First-principles data

Formula  System  Method  Remark  Result
C2 adsorbed on the Al/Rh-terminated (110) surface of RhAl precovered with Al at 15.8 nm⁻²  cell cross-section 1.01 nm^2  RPBE//rev-vdW-DF2  the same calculation in rev-vdW-DF2 missed its lab check on clean surfaces; the surface itself rearranges  formation energy relative to CH4(g) and H2(g) 4.74 eV; change in adsorption energy relative to the clean surface (positive = weaker binding) 0.38 eV
CH2 adsorbed on CO-precovered Mo(110) with 12.5 CO per nm²  cell cross-section 1.12 nm^2  rev-vdW-DF2  this method missed its lab check on clean surfaces  formation energy relative to CH4(g) and H2(g) 0.97 eV; change in adsorption energy relative to the clean surface (positive = weaker binding) 0.73 eV
vacancy on the Ga site near the interface of SiO2 on both polar surfaces of GaN  1.2 Å into the GaN from interface 2, the N face, (000-1), of GaN against SiO2, at a site bonded to 4 N, Fermi level at the VBM of GaN, against α-Ga  HSE06  one site in one model; the defect moves or rebonds away from this site; not converged with the cell's size; an unsure charge correction; a hybrid's energy for a metal is a doubtful reference; not checked against measurements  ΔH_f (q = -3) 11.84 eV
cyclic adsorbate cyclo[CH(O)CHCH2CH2CHCH] on an Ir(100) slab  -  r2SCAN+rVV10//rev-vdW-DF2  the same calculation in rev-vdW-DF2 missed its lab check  E_form (ref. H2O(g), CH4(g), H2(g)) 4.71 eV
Al(N(CH3)2)2Cp adsorbed on Al/Cu-terminated θ-CuAl2(101)  -  optB88-vdW//rev-vdW-DF2  the same calculation in rev-vdW-DF2 missed its lab check; the surface itself rearranges  formation energy E_f with respect to Al(N(CH3)2)2Cp(g) -2.41 eV; formation energy taking Al(s), CH4(g), NH3(g) and H2(g) as the reference states 6.51 eV
adsorbed SiH2I on the silicon-terminated (111) surface of CoSi2 already bearing 1.8 PF3 per square nanometer  cell cross-section 1.12 nm^2  RPBE//rev-vdW-DF2  the same calculation in rev-vdW-DF2 missed its lab check on clean surfaces  E_form (ref. SiH4(g), HI(g), H2(g)) -0.99 eV; change in adsorption energy relative to the clean surface (positive = weaker binding) 0.10 eV
Me-amd adsorbed on Ru(10-15) precovered with 13.3 O per nm²  1.35 nm² cell, Me-amd: N,N'-dimethylacetamidinate  rev-vdW-DF2  this method missed its lab check on clean surfaces; the layer rearranges into a higher form than its reference, and a lower one may exist; the search may have missed a lower arrangement of the layer  E_form (ref. CH4(g), NH3(g), H2(g)) 3.00 eV; change in adsorption energy relative to the clean surface (positive = weaker binding) 1.08 eV
H* on Rh(211) with 5.6 pre-adsorbed O* per nm²  cell cross-section 1.07 nm^2  r2SCAN+rVV10//rev-vdW-DF2  the same calculation in rev-vdW-DF2 missed its lab check on clean surfaces; the search may have missed a lower arrangement of the layer; the slab's lower magnetic state isn't used  E_f [reference species: H2(g)] -0.55 eV; change in adsorption energy relative to the clean surface (positive = weaker binding) 0.13 eV
Ge vacancy near the relaxed Si0.25Ge0.75(001)/SiO2 interface  interface 2, 6.1 Å into the Si0.25Ge0.75, site coordinated by 3 Ge and 1 Si, Fermi level at the valence-band maximum of Si0.25Ge0.75, relative to Ge  HISS  one site in one model; not converged with the cell's size; not checked against measurements  ΔH_f (q = +1) 4.02 eV
Hf(NH2)CpCl adsorbed on Hf/N-terminated HfN(100)  -  RPBE//rev-vdW-DF2  the same calculation in rev-vdW-DF2 missed its lab check  formation energy relative to Hf(s), CH4(g), HCl(g), NH3(g) and H2(g) 2.58 eV
interstitial O near the Si(111)/SiO2 interface  position 5.6 Å into a-SiO2 from interface 2, 2 Si nearest neighbours at charge 0, 2 Si nearest neighbours at charge -2, E_F at the top of the Si valence band, chemical potential set by O2 molecules  r2SCAN  one site in one model; the defect moves or rebonds away from this site; its depth differs with its charge; not checked against measurements  ΔH_f (q = -2) 0.78 eV
C interstitial (C_i) near the interface, nitrided SiO2 on 4H-SiC polar faces  5.6 Å into the amorphous SiO2 from interface 1, the Si face, (0001), of 4H-SiC against nitrided SiO2, bonded to 1 O + 1 Si at charge +2, bonded to 1 O + 2 Si at charge -1, Fermi level at the VBM of 4H-SiC, against graphite  HISS  one site in one model; includes a wider rearrangement of the stack; not converged with the cell's size; not checked against measurements  ΔH_f (q = +2) 4.64 eV
CH3N(CH2)CH3 on Al/Cu-terminated η2-CuAl(001) (axis setting b < c < a)  -  RPBE//rev-vdW-DF2  the same calculation in rev-vdW-DF2 missed its lab check  E_form (ref. CH4(g), NH3(g), H2(g)) 2.98 eV
AlFI adsorbed on the (100) facet of NiAl with Al as the terminating layer  -  r2SCAN+rVV10//rev-vdW-DF2  the same calculation in rev-vdW-DF2 missed its lab check; some starts fell apart, so it may be short-lived  formation energy taking Al(s), HF(g), HI(g) and H2(g) as the reference states -4.08 eV
interstitial C atom in the vicinity of the a-HfO2/a-InGaZn4O7 interface  1.7 Å into the amorphous InGaZn4O7 from interface 2, bonded to 3 O at charge +4, bonded to 2 O + 1 Zn at charge +2, Fermi level at the VBM of amorphous InGaZn4O7, against graphite  HSE06  one site in one model; not checked against measurements  ΔH_f (q = +2) -2.86 eV
oxygen interstitial (O_i) in amorphous Ga-Zn oxide with Ga:Zn = 2:1  at a site where it rests at charge 0 as a peroxide ion, with O bonded to Ga at 1.89 Å, Ga at 2.00 Å, Zn at 2.45 Å, and O bonded to Zn at 1.97 Å, Ga at 2.07 Å, Fermi level at the conduction band minimum, against ½O2  r2SCAN  a learned potential made the glass; not checked against measurements, and a related check on crystals missed; a single hole may be bound too weakly; one site in one model  charged-state formation energy (q = -1) -0.19 eV